With LAK, we obtain for Ba₂H₄Pd in I4/mmm, tetragonal a volume of 19 Å³ per atom.